{"compound": "a-InGaZnO4", "system": "reaction Zn-O + HBr → Zn-Br + H-O of one molecule with one Zn-O bond, in the reaction product, at one Zn–O bond (1.92 Å) selected for a low-lying transition state, attacked Zn with 4 O neighbours, leaving O with 2 Ga and 1 Zn neighbours at 122° and 123° to the bond", "method": "r2SCAN+rVV10", "remark": "a learned potential made the glass; other bonds change too; the molecule falls apart with no barrier; the attacked bond doesn't fully break", "Bader charge of the attacked Zn [e]": 1.25, "Bader charge of the leaving O [e]": -1.32, "Bader charge of the molecule's Br [e]": -0.59, "Bader charge of the transferred H [e]": 0.63}
{"compound": "a-ZnSnO3", "system": "reaction Zn-O + HF → Zn-F + H-O of one molecule with one Zn-O bond, after reaction, typical Zn–O bond of 1.93 Å (attacked Zn: 4 O, leaving O: 3 Zn, 1 Sn at 110°, 119°, 126° to the bond)", "method": "r2SCAN+rVV10", "remark": "a learned potential made the glass; other bonds change too; the molecule falls apart with no barrier; the attacked bond doesn't fully break", "Bader charge of the attacked Zn [e]": 1.38, "Bader charge of the leaving O [e]": -1.28, "Bader charge of the molecule's F [e]": -0.78, "Bader charge of the transferred H [e]": 0.61}